DFT results

formula	case	theory	remark	result
(2×1)-reconstructed Si(100) surface with each dimer atom capped by a single F	etch step (*Si)2(*SiF)SiF + F2(g) → (*Si)(*SiF)SiF2 + *SiF (F2 breaking the Si-Si back bond; biaxially strained by -2%), lateral cell size: 1.14 nm²	rev-vdW-DF2//r2SCAN+rVV10	not checked against measurements	reaction energy from separated reactants to product -6.68 eV
hydroxylated (101) surface of α-cristobalite SiO₂, 4.9 OH nm⁻², all single silanols	reaction O-AlEt2* + O3 → O-AlEt(OOOEt)* (oxidant's insertion; following O-H* + AlEt3 → O-AlEt2* + C2H6; the grafted Al is bonded to one O and one OH of the surface), 1.63 nm² simulation cell	rev-vdW-DF2//r2SCAN+rVV10	not checked against measurements	reaction energy relative to the separated reactants -3.56 eV; product energy referenced to the separated reactants, at the energetically preferred site found -3.80 eV
the reaction CH2OH* → CHOH* + H* on Rh(100)	-	RPBE//rev-vdW-DF2	not checked against measurements	Δ_rE for separately adsorbed species -0.35 eV
amorphous SiOCN with 11% H (modelled as Si40O40N18C10H14)	reaction Si-N + H2S → Si-SH + H-N of one molecule with one Si-N bond, mean over 3 typical bonds	r2SCAN on r2SCAN+rVV10 geometries	the same calculation in r2SCAN+rVV10 missed its lab check on reaction energies; the glass is a bond-switching model; at some sites the attacked bond doesn't fully break	E(product) − E(empty glass) − E(free molecule) 1.86 eV